Simulation summary

the aqueous cleavage of the Si-N bond of Si(NH2)3-NH2 (a cluster model of silicon nitride) by HF with HCl, 3 further explicit waters, etchant at 1 mol/L, its parts already together, an alternative to the lowest path found, associative path by r2SCAN-D4/SMD//B3LYP-D4 (remark: this method missed its lab check; ωB97M-V's Si-N barriers are far below those from measured etch rates) -> largest free energy barrier at 25 °C measured from the reactants or any preceding minimum 43.9 kJ mol⁻¹
dissociation of gaseous ZrCl(NH₂)₃ into ZrCl(NH₂)₂ and NH₂ by ωB97M-V//ωB97X-D3(BJ) (remark: not checked against measurements) -> 0 K bond dissociation energy 4.26 eV
a single Ru adatom on Mg(0001) by transition-state theory on RPBE with r2SCAN+rVV10's prefactor (remark: the same calculation in r2SCAN+rVV10 missed its lab check on barriers; the adatom is metastable, as it's lower once it enters or rearranges the surface; functionals disagree on its spin; only a scale, as the barrier is under 3 kT) -> surface-diffusion hop rate per path, lowest-barrier direction, 250 °C 1.3e+11 s⁻¹, surface-diffusion hop rate per path, lowest-barrier direction, 400 °C 2.5e+11 s⁻¹
zirconium dioxide (ZrO₂) [P4₂/nmc], argon interstitial defect (Arᵢ), in the growth that favours it most, with chemical potentials relative to the elements of 0 eV for Ar by r2SCAN with HSE06 band edges (remark: a lower state may be missing; an unsure finite-size correction; not checked against measurements) -> ΔEf(q = +4) with the Fermi energy at the VBM 0.25 eV
bare Cu(111), one impact of a neutral 50 eV Ar atom, incident along the normal, aimed at a point 0.1 Å from the highest Cu atom, on a line that passes 0.10 Å from Cu at the top and 1.36 Å from Cu 2.1 Å below the top, slab at 0 K, depths below the host's highest atom, negative above it by r2SCAN molecular dynamics (remark: one trajectory, not a mean) -> slab KE at t = 166.5 fs 11.69 eV
wurtzite zinc(II) oxide, sodium substitutional on zinc adjacent to an oxygen vacancy defect (Na_{Zn}–Vac_{O}), charge -1, atom: Na with 3 O at 2.16 to 2.18 Å, part of the defect by HSE06 ΔSCF on r2SCAN geometries (remark: such values missed their lab check, which had only other elements) -> Na 1s core-level shift with respect to Na_Zn in the -1 charge state 0.45 eV
zinc-blende GaSb [F-43m], C on Sb's site, charge -1, no free-carrier scattering, 1e20 defects/cm³ by r2SCAN + T-matrix and Boltzmann transport (remark: this method missed its lab check on dopants that give free carriers; the defect's scattering is probably a little low) -> lattice thermal conductivity κL at 300 K including only the force-constant perturbation of the defect 24.8 W/(m·K)
W at the coincidence interface of Ru(0001) with Al-terminated α-Al2O3(0001), most stable site, one solute atom per 0.76 nm², matched at 3:1 surface cells, rotated by 30°, Al2O3 strained by -1.6% and -1.6% by r²SCAN (remark: an idealized interface, with no sites tried inside the Al2O3) -> smallest W-Ru spacing around the W solute 2.61 Å, W solute Voronoi volume 13.6 Å^3
YFCl₂⁻(g) → YFCl⁻(g) + Cl(g) by ωB97M-V//ωB97X-D3(BJ) (remark: not checked against measurements) -> dissociation energy D_0 5.25 eV
monolayer MoS2, after adsorbing 8.6 Cl per nm², 1.40 nm² cell by r2SCAN+rVV10 (remark: a rebuilt layer, which a real surface needn't reach; from a provisional projection) -> average Cl–Mo ICOHP of added Cl bonded to 1 Mo -4.47 eV, mean chlorine–molybdenum bond order (ICOBI) for added chlorine bound to 1 Mo 0.92
SiH2F2 adsorbed on Si-terminated tetragonal MoSi2(112) by rev-vdW-DF2 (remark: this method missed its lab check on binding energies) -> harmonic free energy of adsorption at 10 Pa and 200 °C 0.84 eV, harmonic free energy of adsorption at 10 Pa and 300 °C 1.05 eV, harmonic free energy of adsorption at 10 Pa and 400 °C 1.26 eV
clean (110) surface of NiAl, N atom (bonded to 3 C, and to Al of the surface) of intact adsorbed NMe3, coverage 1.08 per nm² by PBEsol ΔSCF on r2SCAN+rVV10 geometries (remark: not checked against measurements; the hole is probably overscreened in this small cell) -> core-level N 1s binding-energy shift (relative to N bonded to 3 C in gaseous NMe3, after adding the adsorbate-free surface's work function) 0.46 eV
O vacancy with added H and F near the a-Al₂O₃/a-InGaZnO₄ interface, 0.4 Å into the amorphous Al2O3 from interface 2 by HSE (remark: one site in one model) -> total spin magnetization in charge state 0 0.00 μ_B
wurtzite aluminum nitride, molybdenum substitutional on aluminum (Mo_{Al}), in its lowest form at each charge by HSE (remark: the spin is unsure; not checked against measurements) -> ε(+1/0) − E_VBM at ΔV/V = -1.5% (hydrostatic) 3.741 eV, ε(+1/0) − E_VBM at ΔV/V = +1.5% (hydrostatic) 3.732 eV, Fermi level above EV at which the stable charge state changes between +1 and 0, with -2% biaxial strain in the (001) plane 3.972 eV, Fermi level above EV at which the stable charge state changes between +1 and 0, with +2% biaxial strain in the (001) plane 3.522 eV, (+1/0) charge transition level above the VBM at -1% strain under uniaxial stress along [100], most favorable defect orientation 3.764 eV, (+1/0) charge transition level above the VBM at +1% strain under uniaxial stress along [100], most favorable defect orientation 3.680 eV
amorphous SiO2 with 4.1 OH per nm², (cyclopentadienyl)tris(dimethylamido)hafnium adsorbed on a full inhibitor layer of trimethoxy(phenyl)silane (bound by SiPh(OMe)3 + H* → SiC8H11O2* + CH4O; 2.1 per nm²), 1.45 nm² cell by HSE06-D3(BJ)//r2SCAN+rVV10 (remark: not checked against measurements; one patch of a glass that a learned potential made; the slab has a lower form) -> molecular adsorption energy (negative if bound) -0.81 eV
anatase-type TiO₂, (112) film at +0.5% biaxial strain, space group C2/c, the ideal anatase cell's axes a ≤ b by GGA-PBEsol (remark: the same calculation in r2SCAN+rVV10 missed its lab check; r2SCAN+rVV10 missed a lab check of how strain shifts anatase's soft mode) -> frequency of the a-polarised soft phonon 222 1/cm, frequency of the soft mode polarized along b 222 1/cm, frequency of the soft mode polarized along c 323 1/cm, soft-mode fraction of the ionic dielectric constant along a 0.43, relative contribution of the soft mode to the lattice dielectric constant along b 0.43, soft-mode dielectric strength normalised to the sum over all polar phonons (E ∥ c) 1